DFT results

| Crystal | Space group | Functional | B0 [GPa] |
|---|---|---|---|
| cubic HgSrBaSi | F-43m | r2SCAN | 35 |